Simulation summary

When Hf-site Ta near the a-HfO2/a-SiO2 interface (7-coordinated site (all O) in amorphous HfO2, 0.1 Å away from interface 2) is calculated with TASK (remark: one site in one model; a metastable level in HSE06; includes a wider rearrangement of the stack; not converged with the cell's size; the same calculation in HSE06 missed its lab check), the thermodynamic transition level ε(-1/-2) relative to the valence band maximum of amorphous HfO2 is 4.10 eV and the thermodynamic transition level ε(-2/-3) relative to the valence band maximum of amorphous HfO2 is 3.97 eV.